DFT results

When a free-standing (-111) film of 6 cation layers cut from monoclinic (P21/c) ZrO2 (bare, doped with 1 N for O and 1 F for O per 44 Å² cell, dopants in the second cation layer) is calculated with PBEsol on r2SCAN+rVV10 geometries (remark: not checked against measurements), the solution energy of N taking up HF and NH₃ and giving off H₂O is 1.433 eV per N and the E_vac offset change vs. undoped film (dopant-side face − far face) is 0.07 eV.

We ran one-shot HSE06 on r2SCAN+rVV10 orbitals and geometries on an unsupported 6-cation-layer Hf₀.₅Zr₀.₅O₂ (001) slab cleaved from the antipolar Pbca phase (indexed on a 10.0 × 5.2 × 5.1 Å cell, Hf and Zr in alternate planes, bare, doped with 2 N for O and 1 O vacancy per 53 Å² cell, dopants in the outermost cation layer) (remark: not checked against measurements; includes a lasting rearrangement of the host) and found that its N dopant formation energy with NH₃ as the source and H₂O as the sink is 2.297 eV per N.

We ran one-shot HSE06 on r2SCAN+rVV10 orbitals and geometries on a free-standing rutile (P42/mnm) SnO₂(110) slab with 6 cation layers (2×1 cell, bare, doped with 2 N for O and 1 O vacancy per 43 Å² cell, dopants in the middle layers) (remark: not checked against measurements) and found that its N dopant formation energy with NH₃ as the source and H₂O as the sink is 2.741 eV per N.